Computed values

cubic francium barium strontium fluoride Fr2BaSrF6 in Fm-3m, no. 225, (111) in-plane biaxial strain of +2%, no out-of-plane cell relaxation by r2SCAN+D3(BJ) => total energy per atom referenced to zero strain 5.071 meV/atom, average in-plane stress (tensile positive) 1.647 GPa
tetragonal lithium silver iodide LiAg3I4 in I-42m, no. 121, (001) biaxial strain, ε = +3% by DFT-r2SCAN => atomic volume 35 Å^3/atom
monoclinic HgPO2I in P2_1/m, no. 11 by r2SCAN+rVV10 => formation energy from the elements -1.0 eV per atom
Ge2Sn3 in R3m by DFT-r2SCAN (remark: without LO-TO splitting) => highest-frequency Γ mode without LO–TO splitting 228 1/cm
tetragonal Ta-V-Cr compound Ta3VCr8 in P-4m2, no. 115 by DFT-PBEsol => atomic volume 13 Å^3/atom
orthorhombic indium gallium selenide InGaSe3 in Cmc2_1, no. 36 by HSE06+D3(BJ) => atomic volume 25 Å^3/atom
triclinic gold gallium telluride AuGaTe2 in P1, no. 1 by DFT-r2SCAN (remark: doubtful: it relaxed to a cell whose proportions differ from the given one's by over 8%) => harmonic average of the effective mass of holes over crystal directions 0.710 m_e, arithmetic mean of the Voigt and Reuss shear moduli 8.78 GPa, E_Hill 22.36 GPa, Hill-averaged Poisson ratio 0.273, polycrystalline longitudinal sound velocity 2.009 km s⁻¹, polycrystalline shear wave velocity 1.123 km s⁻¹
orthorhombic Mg-Cu-Pt-Zn compound Mg2Cu3PtZn6 in Imm2, no. 44 by DFT-r2SCAN => density ρ 7.592 g/cm3, mean distance to the closest neighbouring atom 2.556 angstrom, a-axis lattice constant 4.984 angstrom, lattice constant b 8.368 angstrom, lattice constant c 8.670 angstrom, average distance from Pt to its 6 nearest neighbors 2.575 angstrom
monoclinic MgZnPbSnS4 in P2/m, no. 10 by r2SCAN+rVV10 => atomic volume 21 Å^3/atom
orthorhombic GeSi7 in Amm2, no. 38 by DFT (LDA) => calculated band gap 0.4 eV
Mn2IrB2 in Cmmm by MGGAC => magnetic moment per atom 1.4 μB/atom
Zn5STe4 in I-4m2 by DFT-PBEsol (remark: without LO-TO splitting) => highest-frequency Γ mode without LO–TO splitting 264 1/cm
tetragonal zinc nickel phosphide ZnNiP in I4/mmm, no. 139, fixed MgNiP cell by DFT-r2SCAN => electronic density of states near the Fermi level (within about 0.2 eV) 0.291 states/eV per atom, Drude ħω_p (rms average over x, y and z) 4.202 eV, ħω_p,ab 4.568 eV, Drude ħω_p (c-axis component) 3.354 eV, bulk resistivity × MFP, directional mean 17.17 10⁻¹⁶ Ω m², ρλ perpendicular to the c-axis 14.77 10⁻¹⁶ Ω m²
tetragonal Cd-Ag-Al compound CdAg6Al in P4/mmm, no. 123 by PET-MAD-S 1.6 (machine-learned potential) (remark: without LO-TO splitting) => highest-frequency Γ mode without LO–TO splitting 194 1/cm
tetragonal potassium cobalt oxide KCoO2 in P4/nmm, no. 129 by r2SCAN+rVV10 (remark: not the ground state) => magnetic moment per atom 1.0 μB/atom
rhombohedral Ca-Pt-Ag compound Ca2Pt3Ag in R-3m, no. 166, fixed Ca2Pt3Cu cell by DFT-HSE06 => electronic density of states near the Fermi level (within about 0.2 eV) 0.421 states/eV per atom
Cu3Au-type PtNi3 by EAM (force field) (remark: without LO-TO splitting) => highest-frequency Γ mode without LO–TO splitting 287 1/cm
tetragonal Pt-Ag-Cu compound PtAg2Cu4 in I4/mmm, no. 139 by vdW-DF-cx => atomic volume 15 Å^3/atom
tetragonal BSi2As in I-42d, no. 122, (100) biaxial strain, ε = -0.5% by DFT-PBEsol => calculated band gap 0.0 eV
LiNbO2 in P63/mmc, -3% uniaxial strain along [11-20] by evGW@r2SCAN => calculated band gap 2.6 eV
Ca4O3 in P-43m by DFT-r2SCAN => lowest optical phonon frequency at Γ (imaginary shown as negative) 168.2 1/cm, direction-averaged lattice contribution to the thermal conductivity at 300 K 15.90 W/m-K, average lattice thermal conductivity of the isotopically pure crystal at 300 K 16.29 W/m-K
Ga3BP4 in P-4m2 by OFR2 => calculated minimum vertical band gap 0.810 eV
monoclinic thallium barium tin telluride Tl2BaSn2Te4 in C2/m, no. 12, -3% [010] uniaxial strain by DFT-r2SCAN => atomic volume 37 Å^3/atom
cubic Sc-Ir-Rh-Ga compound ScIrRhGa in F-43m, no. 216 by DFT-PBEsol (remark: without LO-TO splitting) => highest-frequency Γ mode without LO–TO splitting 276 1/cm